A Sr substitutional on La (Sr_{La}) in rhombohedral LaCrO3 (space group R-3c, No. 167) (substituted fraction x = 1/8) was studied in r2SCAN (remark: doubtful), where its M_tot per cell equals 0.000 μ_B and its maximum local spin moment equals 2.651 μ_B.